Relaxed structures from a DFT study of Al on Zn's site at the threading screw (c-type) dislocation in ZnO (P63mc)

They can include metastable forms and reference structures, such as a clean host or a free molecule. Learned potentials proposed many of the starting structures, and made any amorphous part.

Carriers that the clean core traps (336 O and 336 Zn atoms, charge -1), relaxed in r2SCAN:
672
Lattice="17.7143 -19.567 2.6031 20.9673 19.567 -2.603 0 0 10.4225" pbc="T T T"
O 27.647 12.123 -1.485
O 18.046 12.106 -1.395
O 16.454 14.872 -1.388
O 21.232 12.128 -1.261
O 24.445 12.129 -1.292
O 19.616 14.961 -1.157
Zn 14.754 10.241 -1.062
O 22.836 14.952 -1.098
Zn 16.395 7.48 -0.852
Zn 27.698 10.242 -0.908
Zn 16.376 12.987 -0.854
Zn 26.091 7.433 -0.773
Zn 18.003 10.238 -0.789
O 21.216 17.765 -0.834
Zn 19.613 7.438 -0.665
Zn 21.228 10.246 -0.673
Zn 24.466 10.246 -0.712
Zn 26.088 13.043 -0.7
Zn 17.993 4.652 -0.576
Zn 22.855 7.443 -0.638
Zn 22.843 13.046 -0.591
Zn 19.604 13.056 -0.645
Zn 24.496 4.639 -0.532
Zn 21.238 4.653 -0.475
Zn 17.961 15.85 -0.549
Zn 21.215 15.839 -0.401
Zn 19.63 1.879 -0.231
Zn 22.878 1.873 -0.22
O 5.12 4.65 -0.107
O 32.284 1.887 0.008
Zn 24.446 -0.892 0.131
Zn 1.861 0.902 0.097
Zn 5.106 0.892 0.099
Zn 37.283 0.896 0.138
O 8.299 4.772 0.09
Zn 14.6 -0.886 0.188
Zn 8.307 0.848 0.194
Zn 33.94 0.889 0.247
O 9.764 2.125 0.176
O 34.025 4.656 0.227
Zn 27.647 -0.846 0.253
O 9.99 7.456 0.423
Zn 16.348 -3.661 0.523
Zn 6.721 3.664 0.505
O 11.454 -4.642 0.621
Zn 26.057 -3.663 0.557
O 11.645 4.645 0.608
O 11.596 10.258 0.57
O 30.979 -4.647 0.692
O 30.801 4.649 0.707
Zn 30.872 -1.539 0.821
Zn 11.537 1.538 0.756
O 13.214 7.465 0.79
Zn 27.606 -6.574 0.95
Zn 13.13 -3.585 0.862
Zn 32.477 3.587 0.936
Zn 9.825 3.921 0.93
Zn 8.278 6.577 0.861
O 29.239 7.449 0.921
O 14.81 10.275 0.919
Zn 29.158 -3.92 1.003
O 8.277 -4.613 1.093
O 13.445 1.993 1.084
O 14.835 4.695 1.141
O 16.427 7.47 1.127
O 27.629 10.245 1.07
O 16.399 13.109 1.121
Zn 11.565 -6.495 1.247
O 32.781 -1.992 1.15
O 9.954 -1.713 1.204
O 27.624 4.617 1.17
Zn 11.538 6.524 1.222
O 26.028 7.439 1.203
O 18.02 10.282 1.189
Zn 30.867 -6.519 1.327
O 29.296 1.718 1.273
O 19.614 7.439 1.314
O 22.826 7.443 1.342
O 21.22 10.27 1.306
O 24.428 10.271 1.267
O 19.613 13.104 1.334
O 26.034 13.091 1.281
Zn 9.949 -9.321 1.386
O 5.095 -4.615 1.408
O 17.996 4.61 1.404
Zn 30.917 6.494 1.354
Zn 13.138 9.338 1.388
O 22.822 13.088 1.387
O 17.989 15.925 1.429
Zn 9.97 -3.69 1.512
O 21.217 4.617 1.506
O 24.441 4.616 1.452
Zn 29.302 9.313 1.543
Zn 8.347 -6.511 1.618
O 6.706 -1.81 1.583
O 26.051 1.812 1.634
Zn 29.317 3.693 1.588
Zn 14.734 12.139 1.551
O 21.208 15.895 1.577
Zn 32.483 -3.821 1.734
O 3.489 -1.808 1.743
O 35.693 -1.766 1.717
O 16.357 1.769 1.667
Zn 13.148 3.825 1.659
Zn 27.694 6.509 1.713
Zn 14.755 6.586 1.658
Zn 16.366 9.349 1.707
O 19.595 1.805 1.751
O 22.835 1.809 1.762
Zn 26.062 9.309 1.807
Zn 17.969 12.144 1.836
Zn 27.662 12.082 1.754
Zn 16.308 14.964 1.805
Zn 17.973 6.518 1.906
Zn 19.595 9.323 1.894
Zn 22.832 9.324 1.932
Zn 24.447 12.123 1.938
Zn 6.754 -3.741 2.008
Zn 16.337 3.722 1.998
Zn 21.216 6.524 2.013
Zn 24.456 6.521 1.958
Zn 21.204 12.127 1.968
O 17.93 -0.994 2.088
O 21.205 -0.981 2.081
O 24.468 -0.985 2.12
O 1.861 0.983 2.081
O 5.126 0.985 2.087
O 37.27 0.998 2.122
Zn 26.095 3.742 2.065
Zn 19.562 14.934 2.077
Zn 22.821 14.913 2.131
Zn 3.5 -3.734 2.175
O 14.566 -1.05 2.223
O 8.352 1.014 2.195
Zn 19.587 3.733 2.182
Zn 22.839 3.733 2.197
O 27.69 -1.01 2.253
Zn 33.973 -0.955 2.349
Zn 8.261 -0.925 2.278
Zn 11.064 -0.644 2.26
Zn 30.406 0.645 2.326
Zn 27.603 0.929 2.337
Zn 14.635 0.958 2.288
O 33.908 1.052 2.28
O 19.578 -14.916 2.44
O 19.579 -3.754 2.369
O 22.833 -3.752 2.392
Zn 5.117 -0.957 2.444
Zn 21.18 17.696 2.387
O 16.31 -14.918 2.531
O 16.325 -3.754 2.502
O 26.084 -3.754 2.548
Zn 1.875 -0.948 2.491
Zn 37.306 -0.942 2.492
Zn 17.965 0.946 2.458
Zn 21.213 0.95 2.492
Zn 24.457 0.956 2.477
O 6.748 3.756 2.495
O 17.957 -12.133 2.633
O 21.205 -12.122 2.604
O 19.585 -9.327 2.642
O 17.966 -6.53 2.612
O 21.204 -6.529 2.559
O 24.421 -12.083 2.726
O 22.817 -9.309 2.676
O 24.454 -6.535 2.66
O 11.544 1.12 2.701
O 14.715 -12.115 2.82
O 16.351 -9.339 2.758
O 14.726 -6.572 2.818
Zn 19.571 -1.83 2.802
Zn 22.827 -1.827 2.824
O 30.879 -1.121 2.765
Zn 3.491 1.827 2.807
O 8.347 6.566 2.838
O 26.07 -9.337 2.866
O 27.677 -6.561 2.926
O 13.08 -3.798 2.85
Zn 16.296 -1.807 2.854
Zn 6.714 1.824 2.916
Zn 35.641 1.808 2.903
O 9.949 3.849 2.882
O 32.428 3.8 2.925
Zn 17.961 -15.884 3.013
Zn 21.199 -15.889 2.995
O 13.101 -9.318 3.021
O 29.281 -3.847 2.955
Zn 26.05 -1.822 2.964
O 9.989 9.316 3.023
O 11.467 -12.113 3.129
Zn 17.976 -4.623 3.123
Zn 21.201 -4.624 3.067
Zn 5.096 4.631 3.114
Zn 14.726 -15.904 3.181
Zn 19.59 -13.087 3.185
Zn 22.806 -13.086 3.234
Zn 19.595 -7.445 3.231
O 11.49 -6.507 3.227
Zn 24.428 -4.626 3.154
Zn 9.818 1.918 3.222
O 11.6 6.494 3.205
Zn 16.362 -13.091 3.289
Zn 17.99 -10.279 3.303
Zn 21.2 -10.265 3.268
Zn 22.807 -7.429 3.261
O 30.926 -6.493 3.31
Zn 14.777 -4.673 3.32
Zn 29.152 -1.915 3.286
O 30.846 6.51 3.336
Zn 24.398 -10.235 3.391
O 9.881 -9.31 3.364
Zn 16.393 -7.461 3.353
Zn 26.008 -7.459 3.45
Zn 13.196 -1.935 3.411
Zn 8.252 4.68 3.396
Zn 34.127 4.669 3.394
O 13.206 9.292 3.368
Zn 13.142 -13.075 3.537
Zn 14.767 -10.26 3.489
Zn 27.581 -4.672 3.467
O 9.765 -3.837 3.481
Zn 32.541 1.935 3.477
O 29.245 9.316 3.523
O 14.816 12.11 3.528
Zn 27.641 -10.241 3.647
Zn 13.166 -7.45 3.649
O 8.248 -6.547 3.598
O 13.143 3.585 3.627
O 29.118 3.84 3.559
O 14.79 6.458 3.632
Zn 9.924 7.447 3.641
O 32.473 -3.582 3.703
O 27.606 6.552 3.694
O 16.41 9.287 3.684
O 27.629 12.11 3.733
Zn 11.551 -10.264 3.798
Zn 29.247 -7.431 3.756
Zn 11.544 -4.621 3.819
O 26.02 9.325 3.786
Zn 11.539 10.259 3.804
O 18.021 12.116 3.812
O 16.431 14.948 3.777
Zn 30.805 -4.631 3.944
Zn 11.476 4.639 3.861
Zn 30.896 4.618 3.906
O 18.003 6.465 3.885
O 24.423 6.479 3.939
O 19.62 9.292 3.872
O 22.827 9.305 3.912
O 21.225 12.127 3.949
O 24.436 12.144 3.918
Zn 9.949 -7.454 4.015
O 6.674 -3.648 3.997
O 11.346 -1.38 3.972
O 30.694 1.375 4.04
O 16.375 3.645 3.976
O 21.217 6.482 3.991
Zn 13.123 7.44 4.038
O 26.027 3.65 4.055
Zn 29.305 7.447 4.136
O 19.612 14.949 4.06
O 22.837 14.956 4.112
O 3.459 -3.674 4.155
O 19.595 3.676 4.16
O 22.813 3.674 4.177
Zn 14.749 10.245 4.15
O 8.174 -0.793 4.259
O 33.95 -0.833 4.349
O 14.619 0.84 4.288
O 27.524 0.792 4.319
Zn 12.779 1.725 4.345
Zn 14.691 4.609 4.333
Zn 27.685 10.231 4.311
Zn 16.359 13.056 4.321
Zn 8.27 -4.762 4.375
Zn 9.555 -2.141 4.351
Zn 32.11 -1.721 4.414
O 5.052 -0.878 4.423
O 17.942 0.889 4.434
Zn 28.903 2.139 4.418
Zn 16.35 7.433 4.355
Zn 26.043 7.479 4.445
Zn 17.977 10.241 4.411
O 21.221 17.76 4.37
O 1.84 -0.89 4.47
O 37.273 -0.884 4.469
O 21.19 0.892 4.47
O 24.402 0.876 4.457
Zn 27.62 4.759 4.452
Zn 19.585 7.439 4.541
Zn 21.211 10.246 4.538
Zn 24.444 10.265 4.501
Zn 26.08 13.055 4.512
Zn 5.097 -4.653 4.634
Zn 17.941 4.639 4.637
Zn 22.828 7.45 4.575
Zn 19.592 13.043 4.564
Zn 22.832 13.051 4.62
Zn 21.201 4.656 4.735
Zn 24.443 4.653 4.679
Zn 17.959 15.826 4.673
O 16.356 -1.875 4.843
O 19.602 -1.874 4.784
O 22.865 -1.877 4.806
Zn 35.582 -1.848 4.848
O 3.518 1.874 4.788
Zn 16.247 1.855 4.797
Zn 21.214 15.836 4.804
Zn 6.671 -1.871 4.904
O 26.16 -1.866 4.949
O 6.814 1.862 4.901
O 35.691 1.883 4.892
O 17.956 -15.808 4.993
O 21.21 -15.816 4.976
O 21.226 -4.648 5.047
Zn 3.46 -1.879 4.98
Zn 19.558 1.876 4.972
Zn 22.805 1.878 4.999
Zn 26.015 1.87 4.955
O 17.971 -4.647 5.103
O 24.495 -4.648 5.138
O 5.15 4.642 5.097
O 14.702 -15.811 5.16
O 19.595 -13.036 5.164
O 22.833 -13.03 5.215
O 21.218 -10.236 5.247
O 19.6 -7.443 5.21
O 22.847 -7.431 5.241
O 29.486 -1.887 5.218
O 10.143 1.881 5.153
O 16.345 -13.035 5.268
O 17.986 -10.257 5.281
O 16.383 -7.482 5.33
O 14.792 -4.769 5.3
Zn 17.985 -0.889 5.309
Zn 21.229 -0.9 5.309
Zn 24.488 -0.895 5.349
Zn 1.886 0.901 5.309
Zn 5.146 0.893 5.315
Zn 37.326 0.895 5.343
Zn 17.95 -17.733 5.423
O 24.452 -10.225 5.368
O 26.09 -7.452 5.426
O 27.747 -4.657 5.438
O 13.326 -2.121 5.386
Zn 14.784 -0.844 5.404
Zn 8.49 0.886 5.399
O 8.407 4.65 5.365
O 34.134 4.782 5.374
O 13.109 -12.995 5.512
O 14.732 -10.228 5.468
Zn 27.832 -0.888 5.459
Zn 34.124 0.851 5.465
O 32.669 2.134 5.453
O 13.101 -7.452 5.632
Zn 19.605 -3.675 5.603
Zn 22.844 -3.681 5.62
O 10.004 7.444 5.621
Zn 19.588 -14.941 5.671
O 29.338 -7.458 5.737
Zn 16.369 -3.661 5.714
Zn 6.742 3.661 5.735
Zn 16.358 -14.945 5.769
Zn 21.202 -12.118 5.836
O 11.494 -10.251 5.78
Zn 17.997 -6.479 5.839
Zn 21.214 -6.478 5.793
O 11.446 -4.639 5.817
Zn 26.079 -3.663 5.789
O 11.634 4.641 5.834
O 11.598 10.246 5.784
Zn 17.991 -12.137 5.866
Zn 19.601 -9.3 5.874
Zn 22.811 -9.284 5.914
Zn 24.443 -6.474 5.897
O 30.971 -4.65 5.917
O 30.791 4.654 5.904
Zn 14.781 -12.113 6.04
Zn 24.397 -12.097 5.972
Zn 16.403 -9.332 5.992
O 9.877 -7.455 5.998
Zn 11.553 -1.536 5.966
Zn 30.899 1.543 6.034
O 13.202 7.44 6.014
Zn 26.038 -9.305 6.098
Zn 14.813 -6.574 6.069
Zn 27.664 -6.493 6.145
Zn 13.266 -3.917 6.139
Zn 29.295 -3.587 6.147
Zn 9.958 3.585 6.074
Zn 8.332 6.492 6.056
O 29.23 7.479 6.119
O 14.81 10.248 6.128
Zn 13.164 -9.323 6.25
Zn 32.612 3.925 6.216
O 9.645 -1.988 6.295
O 14.813 4.612 6.306
O 16.411 7.436 6.331
O 27.644 10.289 6.29
O 16.45 13.014 6.3
Zn 11.558 -12.129 6.371
Zn 11.553 -6.518 6.43
O 8.255 -4.689 6.351
O 13.136 1.715 6.415
O 28.991 1.997 6.362
O 27.604 4.701 6.428
O 26.017 7.477 6.423
O 18.03 10.235 6.389
O 32.475 -1.717 6.484
Zn 11.523 6.494 6.459
Zn 30.903 6.526 6.54
O 19.62 7.426 6.521
O 21.228 10.264 6.517
O 24.43 10.286 6.48
O 19.631 13.087 6.546
O 26.053 13.108 6.492
Zn 9.953 -9.328 6.594
Zn 30.855 -6.495 6.565
O 5.093 -4.603 6.614
O 17.996 4.613 6.62
O 22.83 7.442 6.554
Zn 13.139 9.316 6.597
O 22.837 13.091 6.598
Zn 13.119 3.691 6.723
O 21.225 4.613 6.716
O 24.444 4.613 6.659
Zn 14.752 12.116 6.743
O 18.029 15.918 6.662
Zn 32.454 -3.692 6.799
O 35.72 -1.811 6.845
O 16.384 1.811 6.795
Zn 14.742 6.509 6.831
Zn 29.309 9.339 6.756
O 21.242 15.895 6.784
Zn 8.336 -6.579 6.867
Zn 9.943 -3.821 6.869
O 6.733 -1.764 6.877
O 26.079 1.77 6.928
Zn 29.289 3.826 6.946
Zn 16.365 9.317 6.907
O 3.494 -1.802 6.962
O 19.602 1.809 6.955
O 22.843 1.804 6.98
Zn 27.684 6.587 6.962
Zn 26.073 9.35 7.027
Zn 18.011 12.082 7.049
Zn 17.973 6.521 7.115
Zn 19.611 9.305 7.106
Zn 22.844 9.323 7.144
Zn 16.437 14.807 7.06
Zn 6.753 -3.718 7.208
Zn 16.336 3.741 7.22
Zn 21.222 6.518 7.225
Zn 24.461 6.519 7.171
Zn 21.227 12.119 7.182
Zn 24.469 12.138 7.151
O 17.966 -0.983 7.298
O 21.231 -0.981 7.292
O 24.503 -0.996 7.333
O 1.884 0.983 7.292
O 5.159 0.997 7.299
O 37.303 0.987 7.332
Zn 26.098 3.722 7.266
Zn 19.613 14.914 7.285
Zn 22.855 14.916 7.343
O 17.97 -17.686 7.405
Zn 3.5 -3.729 7.392
O 14.74 -1.012 7.406
O 8.523 1.052 7.434
Zn 19.592 3.734 7.387
Zn 22.846 3.73 7.414
Zn 8.455 -0.955 7.5
O 27.864 -1.05 7.491
Zn 34.169 -0.927 7.548
Zn 31.367 -0.643 7.538
Zn 12.025 0.645 7.471
Zn 14.829 0.927 7.489
O 34.081 1.013 7.465
O 22.851 -3.758 7.601
O 19.599 -3.749 7.583
Zn 27.799 0.958 7.56
Zn 21.252 17.691 7.607
O 16.341 -14.911 7.749
O 19.599 -14.917 7.652
O 16.345 -3.753 7.705
Zn 37.314 -0.954 7.689
Zn 1.875 -0.948 7.703
Zn 5.125 -0.943 7.669
Zn 21.217 0.95 7.703
Zn 24.467 0.944 7.704
Zn 17.974 0.958 7.655
O 6.763 3.755 7.714
O 17.977 -12.129 7.845
O 21.224 -12.128 7.816
O 17.979 -6.53 7.82
O 21.217 -6.534 7.771
O 26.103 -3.756 7.768
O 24.463 -12.127 7.948
O 19.598 -9.329 7.853
O 22.836 -9.325 7.891
O 24.463 -6.534 7.875
O 11.547 -1.119 7.911
O 14.756 -12.069 8.019
O 16.37 -9.324 7.97
O 14.747 -6.56 8.047
Zn 19.601 -1.825 8.018
Zn 22.855 -1.833 8.031
O 30.893 1.123 7.977
Zn 3.517 1.832 8.014
O 8.36 6.57 8.031
O 26.078 -9.344 8.075
O 27.696 -6.574 8.12
O 13.143 -3.845 8.091
O 29.344 -3.8 8.136
Zn 16.378 -1.822 8.127
Zn 26.131 -1.807 8.114
Zn 6.793 1.808 8.066
O 10.009 3.798 8.062
Zn 17.982 -15.885 8.226
Zn 21.221 -15.889 8.205
O 13.107 -9.306 8.23
Zn 35.721 1.825 8.176
O 32.49 3.851 8.167
O 9.982 9.312 8.234
Zn 17.997 -4.625 8.324
Zn 21.22 -4.628 8.278
Zn 5.111 4.62 8.336
Zn 14.746 -15.9 8.372
Zn 19.605 -13.088 8.398
Zn 22.823 -13.096 8.449
O 11.482 -12.096 8.355
Zn 19.607 -7.447 8.442
O 11.491 -6.488 8.413
Zn 24.448 -4.623 8.376
Zn 13.274 -1.915 8.433
O 11.598 6.505 8.44
Zn 16.377 -13.082 8.495
Zn 18.002 -10.277 8.518
Zn 21.212 -10.27 8.48
Zn 22.821 -7.44 8.472
O 30.926 -6.511 8.545
Zn 32.619 1.918 8.498
Zn 8.312 4.671 8.533
O 30.844 6.498 8.522
Zn 24.42 -10.266 8.595
O 9.885 -9.281 8.575
Zn 16.415 -7.456 8.58
Zn 26.026 -7.461 8.647
Zn 14.84 -4.675 8.606
Zn 27.645 -4.67 8.604
Zn 9.894 1.935 8.624
O 13.206 9.304 8.577
Zn 14.784 -10.227 8.706
Zn 29.231 -1.934 8.688
O 13.324 3.837 8.694
Zn 34.189 4.677 8.679
O 29.25 9.3 8.734
O 14.828 12.101 8.726
Zn 13.196 -12.988 8.766
O 8.3 -6.452 8.842
O 32.654 -3.84 8.769
O 9.947 -3.581 8.838
O 14.841 6.546 8.812
Zn 27.643 -10.259 8.855
Zn 13.168 -7.436 8.85
O 29.298 3.586 8.915
O 27.658 6.464 8.936
Zn 9.921 7.444 8.863
O 16.43 9.318 8.888
Zn 11.553 -10.239 9.013
Zn 29.247 -7.443 8.977
Zn 11.544 4.619 9.032
O 26.044 9.296 9.003
Zn 11.535 10.249 9.013
Zn 11.615 -4.633 9.071
Zn 30.876 -4.619 9.116
O 18.024 6.476 9.098
O 24.446 6.468 9.149
O 19.637 9.289 9.085
O 22.84 9.3 9.123
Zn 9.969 -7.43 9.248
O 6.715 -3.641 9.186
O 11.743 1.378 9.185
O 16.415 3.649 9.21
O 26.068 3.646 9.244
Zn 30.965 4.636 9.156
O 21.238 6.478 9.203
Zn 13.139 7.449 9.229
O 31.078 -1.376 9.25
O 3.494 -3.672 9.371
O 19.632 3.675 9.367
O 22.851 3.674 9.392
Zn 29.323 7.436 9.367
Zn 8.4 -4.604 9.543
O 8.472 -0.836 9.5
O 34.247 -0.791 9.53
O 14.915 0.793 9.471
Zn 6.739 -7.424 9.564
Zn 32.869 -2.14 9.629
Zn 10.313 -1.722 9.557
O 5.148 -0.886 9.646
O 27.821 0.837 9.559
O 18.038 0.879 9.635
Zn 29.661 1.724 9.626
Zn 13.534 2.141 9.563
Zn 27.749 4.608 9.62
Zn 14.819 4.76 9.588
O 1.899 -0.89 9.682
O 37.368 -0.875 9.668
O 21.251 0.892 9.682
O 24.499 0.886 9.681
Zn 5.148 -4.633 9.847
Zn 6.844 -1.851 10.008
O 19.572 -1.873 9.999
O 22.834 -1.878 10.013
O 3.488 1.877 9.996
O 16.276 -1.862 10.112
O 26.08 -1.879 10.103
O 6.735 1.878 10.055
Zn 16.419 1.872 10.116
Zn 26.19 1.852 10.059
O 17.969 -15.811 10.207
O 21.221 -15.811 10.185
Zn 3.532 -1.872 10.183
Zn 35.756 -1.869 10.166
O 35.612 1.867 10.161
O 17.939 -4.641 10.307
O 21.205 -4.648 10.258
O 14.719 -15.81 10.363
O 19.592 -13.031 10.376
O 22.83 -13.04 10.427
O 19.58 -7.438 10.422
O 22.827 -7.437 10.45
O 24.463 -4.653 10.356
O 12.946 -1.881 10.364
O 16.346 -13.026 10.476
O 17.968 -10.239 10.496
O 21.207 -10.238 10.459
Zn 17.943 -0.891 10.526
Zn 21.204 -0.9 10.52
Zn 17.976 -17.737 10.639
O 24.435 -10.242 10.571
O 26.047 -7.494 10.625
O 16.341 -7.438 10.555
O 27.636 -4.777 10.584
O 14.682 -4.649 10.576
O 13.126 -13 10.743
O 14.727 -10.22 10.683
O 29.102 -2.129 10.663
O 13.084 -7.444 10.83
Zn 19.583 -3.677 10.812
Zn 22.821 -3.68 10.833
Zn 19.6 -14.937 10.882
Zn 16.375 -14.935 10.97
Zn 21.204 -12.12 11.047
O 11.491 -10.248 10.99
O 29.321 -7.461 10.961
Zn 21.2 -6.478 11.003
Zn 17.99 -12.124 11.076
Zn 19.594 -9.296 11.085
Zn 22.804 -9.29 11.12
Zn 17.982 -6.47 11.057
Zn 24.426 -6.482 11.101
Zn 24.403 -12.116 11.17
Zn 16.387 -9.298 11.205
O 9.886 -7.445 11.224
Zn 14.793 -12.097 11.266
Zn 26.017 -9.338 11.309
Zn 14.756 -6.492 11.266
Zn 13.159 -9.306 11.463
Zn 11.555 -12.127 11.571
O 17.939 -17.688 12.621
